DFT results

| formula | symmetry | system | method | remark | result |
|---|---|---|---|---|---|
| Sc2GeTe4 | C2/m, #12 | - | DFT (r2SCAN) | - | volumetric mass density 5.33 g/cm³; decomposition energy (negative if stable) 49 meV atom⁻¹; E_coh per atom 4.00 eV atom⁻¹ |
| La3V2N6 (001) | I4/mmm, #139 | - | RPBE | - | RPBE E_ads(H2O, molecular) -0.44 eV |
| Ta3Mo | Immm | - | DFT (r2SCAN) | - | net magnetization 0.00 μ_B/atom |
| PuCoSi2 | P21/m, #11 | - | DFT (r2SCAN) | - | volumetric mass density 9.17 g/cm³; decomposition energy (negative if stable) 17 meV atom⁻¹; E_coh per atom 4.97 eV atom⁻¹; electronic density of states at the Fermi level N(EF) 0.66 per eV per atom |
| L10 CuAu (201) | P4/mmm, #123 | - | r2SCAN+rVV10 | - | surface formation energy 1.61 J/m^2 |
| CaAl2O4 | P6322 | - | r2SCAN+rVV10 | - | net magnetization 0.00 μ_B/atom |
| Sn7WO16 | R-3, #148 | - | DFT (r2SCAN) | - | volume 11.1 Å³/atom |
| ZrPtGa | Pnma, #62 | - | DFT (r2SCAN) | - | net magnetization 0.00 μ_B/atom |
| Ga2AlAs3 | I-4m2 | - | r2SCAN+rVV10 | - | volume 22.6 Å³/atom |
| TaBeZn | Imma, #74 | - | DFT (r2SCAN) | - | formation energy per atom -0.17 eV atom⁻¹ |
| Mg3BN3 | P4/mmm, #123 | H_i center | the study of a defect (r2SCAN, against HSE06's band edges) | - | defect formation energy for a midgap Fermi level, minimized over the allowed atomic chemical potentials 0.41 eV |
| Pd3Au13 (010) | C2/m, #12 | - | DFT (r2SCAN) | - | surface formation energy 1.20 J/m^2 |
| CdInAsS (010) | Pmn21, #31 | - | DFT (r2SCAN) | - | ionization potential (IP) 5.17 eV |
| Ba4PdSn11O16 (001) | Pm, #6 | - | DFT (r2SCAN) | - | surface formation energy 0.36 J/m^2 |
| Ca3AuSn3 | C2/m, #12 | - | DFT (r2SCAN) | - | formation energy per atom -0.77 eV atom⁻¹ |
| LiSb3O4I2 | Amm2 | (001) surface | r2SCAN+rVV10 | may be polar | surface formation energy 0.41 J/m^2 |
| Ba16Cu15InO24 | Cm, #8 | - | r2SCANh | - | net magnetization 0.00 μ_B/atom |
| Ga7Te10 | R32, #155 | Co_Ga center | the study of a defect (r2SCAN+rVV10, along one configuration coordinate) | - | full width at half height of the defect luminescence band at 300 K 0.40 eV; Huang–Rhys parameter S of the defect center 62.2 |
| Zr2Al3C4 | P63/mmc, #194 | neutral V_C center | DFT (r2SCAN) | - | total magnetic moment change ΔM upon vacancy formation 0.00 Bohr magnetons |
| Hg3Cd8NbSe12 | P1 | - | r2SCAN+rVV10 | - | theoretical energy gap 0.00 eV |
| SrAl2S4 (011) | Cccm, #66 | - | DFT (r2SCAN) | - | ionization potential (IP) 6.74 eV |
| BaTa2O6 (10-11) | P-31m, #162 | - | DFT (r2SCAN) | - | surface formation energy 0.70 J/m^2 |
| CaMnSnO4 | Pnma, #62 | - | r2SCAN+U | - | bulk modulus B0 96 GPa |
| Li12ZnFe3(HPO4)4(PO4)4 | P-1, #2 | - | r2SCAN+U | - | shear modulus μ 45 GPa; modulus of elasticity in tension 113 GPa |